Ru4NiAl3Ge2 (space group C2/m) / HSE12 (remark: doubtful: it includes the strain energy of another functional's geometry) / energy of mixing ΔE_mix (reference states: Ru4NiGe5 and Ru4NiAl5, both in space group C2/m): -111.9 meV/atom